We ran r2SCAN on Hf3CPN (space group P-3m1) and found that its g(EF) is 0.24 per eV per atom.